Simulation summary

formula & space group & case & method & atomic volume [Å³ per atom] \\
\hline
Mn$_{2}$CoGe & F$\bar{4}$3m, No. 216 & -0.75% strain applied along the [001] axis & CHGNet 0.3.0 (machine-learned potential) & 11.8 \\
NbCu$_{2}$ & P6/mmm, No. 191 & - & DFT (PBEsol) & 13.3 \\